PBEsol predicts that a CaZrIr<sub>2</sub>Al(100) slab (space group I-4m2, #119) (t<sub>film</sub> = 8.4 Å) has a surface energy of 1.5 J/m2.